sodium zinc oxide (Na2Zn2O3) in P2_1/c, #14; mBJ; mean electron mass 0.43 m_e
Ge3N4 in I-43d, +1.5% biaxial strain in the (111) plane; PBE; hole mass (harmonic mean over directions) 1.452 m_e
GeSiAs2Cl2 in C2, #5; PBE+D3(BJ); energy of formation -0.15 eV/atom
Si7C6Ge in Cm, #8, at a pressure of 4 GPa; r2SCAN; lattice constant a 10.97 Å; lattice constant b 3.066 Å; lattice constant c 9.782 Å; density 3.471 g/cm³; mean distance to the nearest neighbour 1.833 Å; shortest distance from Si to its first shell of neighbours 1.830 Å
manganese phosphide in Pnma, #62; revPBE; net moment 0.74 μB/atom; vs experimental value: saturation moment per atom = 0.65 μB (single crystal, 0 K)
yttrium scandium indium nitride (Y2ScInN4) in R-3m, #166; MACE-MPA-0 (machine-learned potential); shear modulus (Hill average) 105.8 GPa; Young's modulus (Hill average) 262.0 GPa; elastic constant C11 329.3 GPa; elastic constant C12 97.69 GPa; elastic constant C13 79.75 GPa; elastic constant C33 332.0 GPa
technetium mononitride in Pm-3m, #221, at a pressure of 6 GPa; LAK; density of states within about 0.2 eV of the Fermi level 0.637 states/eV per atom
iron monoantimonide in P6_3/mmc, #194, ferromagnetic (10-10) sheets with alternating magnetization; PBEsol; density of states within about 0.4 eV of the Fermi level 0.839 states/eV per atom; largest spin moment on one atom 1.566 μB; energy relative to the ferromagnetic start -37.51 meV per Fe atom
Ge3Si in P-4m2, +1.5% uniaxial strain along [100], other dimensions held; GFN1-xTB (tight binding); energy relative to the unstrained cell 2.035 meV/atom; uniaxial stress, positive in tension 1.800 GPa
zirconium hafnium oxide (ZrHfO4) in P2_1, #4; SevenNet-l3i5 (machine-learned potential); energy of formation -3.45 eV/atom
NbWS2Se2, sheet; PBE; lattice constant a 3.342 Å; lattice constant b 5.800 Å; mean distance to the nearest neighbour 2.474 Å; height between the outermost atoms 3.255 Å; shortest distance from Se to its first shell of neighbours 2.557 Å; longest distance from Se to its first shell of neighbours 2.614 Å
Sn6SSe2Te3 in C2/m, #12; PET-OMAD-S (machine-learned potential); energy of formation -0.36 eV/atom
aluminum gallium arsenide (Al3GaAs4) in P-43m, #215, (111) biaxial strain, ε = -0.75%; HSE06; computed band gap 1.86 eV; vs experimental value: unstrained Ga0.25Al0.75As (alloy, F-43m): band gap = 2.0 eV (300 K, indirect, Schottky barrier photoresponse)
Cs4SnPI3 in P-6m2, #187, uniaxial [0001] strain of +1.5%; PBE+D3; volume 59.5 Å³/atom
Mo-Ru-Al compound MoRu2Al in Fm-3m, #225; PBEsol; energy of formation -0.29 eV/atom
Zr-Zn compound ZrZn3 in Fm-3m, #225; PET-MAD-S 1.6 (machine-learned potential); shear modulus (Hill average) 25.14 GPa; Young's modulus (Hill average) 69.02 GPa; elastic constant C11 123.4 GPa; elastic constant C12 75.57 GPa; elastic constant C13 72.16 GPa; elastic constant C33 125.9 GPa
α-titanium aluminum carbide 312, (0001) biaxial strain, ε = -0.75%; PBEsol; computed band gap 0.00 eV; vs experimental value: unstrained Ti3AlC2 (MAX phase, P63/mmc): band gap = 0 eV (a metal, no gap)
δ-molybdenum mononitride in P6_3mc, #186; PBE; density of states within about 0.4 eV of the Fermi level 0.406 states/eV per atom
Sn2GeSiTe8 in P-42m, #111; PBEsol; density of states within about 0.4 eV of the Fermi level 0.607 states/eV per atom
YRe2SiC in Cmcm, #63, (001) biaxial strain, ε = +1%; SevenNet-0 (machine-learned potential); volume 15.9 Å³/atom
niobium vanadium nitride (NbVN2) in P-6, #174; revPBE; density of states within about 0.4 eV of the Fermi level 0.171 states/eV per atom
Si2CGe in R3m, -3% uniaxial strain along [0001]; LDA; volume 14.4 Å³/atom
In2Ga2AlSb5 in R3m, +1.5% biaxial strain in the (0001) plane; r2SCAN; lowest optical phonon at the zone centre (negative if imaginary) 29.10 cm⁻¹
iron cobalt nickel boride (Fe2CoNiB2) in Cm, #8; WC; density of states within about 0.2 eV of the Fermi level 0.876 states/eV per atom; spin polarisation near the Fermi level -43.54 %; largest spin moment on one atom 2.113 μB
Mn-Zn compound MnZn4 in Im-3m, #229; PBE (remark: not the ground state); volume 17.5 Å³/atom
Li2TaNbO6 in P4/m; r2SCAN; mean electron mass 0.47 m_e
Y2MgP2Br2 in R3m, #160; PET-OMat-S (machine-learned potential); shear modulus (Hill average) 12.48 GPa; Young's modulus (Hill average) 33.35 GPa; elastic constant C11 66.29 GPa; elastic constant C12 35.70 GPa; elastic constant C13 19.93 GPa; elastic constant C33 39.09 GPa
tungsten titanium carbide (WTiC) in Pna2_1, #33; PET-OMat-S (machine-learned potential); shear modulus (Hill average) 102.6 GPa; Young's modulus (Hill average) 270.2 GPa; Poisson's ratio (Hill average) 0.316; longitudinal speed of sound in a polycrystal 5.983 km/s; transverse speed of sound in a polycrystal 3.101 km/s; elastic Debye temperature 443.7 K
Ge13Si3 in Cm, -1.5% uniaxial strain along [010]; PBE; lattice constant a 26.51 Å; lattice constant b 3.980 Å; lattice constant c 7.007 Å; density 4.640 g/cm³; mean distance to the nearest neighbour 2.451 Å; shortest distance from Si to its first shell of neighbours 2.431 Å
barium strontium zirconium oxide (BaSrZr2O6) in Pmm2, #25; MACE-MPA-0 (machine-learned potential); shear modulus (Hill average) 73.69 GPa; Young's modulus (Hill average) 188.6 GPa; Poisson's ratio (Hill average) 0.280; longitudinal speed of sound in a polycrystal 6.604 km/s; transverse speed of sound in a polycrystal 3.653 km/s; elastic Debye temperature 489.8 K
In-Cu compound In2Cu in Fm-3m, #225, under 20 GPa pressure, initially cubic Fm-3m; PBEsol; lattice constant a 5.894 Å; density 9.509 g/cm³; mean distance to the nearest neighbour 2.552 Å; shortest distance from Cu to another atom 2.552 Å
gold tin antimonide (AuSn8Sb) in C222, #21, (001) biaxial strain, ε = +2.25%; r2SCAN; lattice constant a 6.658 Å; lattice constant b 12.87 Å; lattice constant c 6.583 Å; density 7.469 g/cm³; mean distance to the nearest neighbour 2.952 Å; shortest distance from Au to its first shell of neighbours 2.895 Å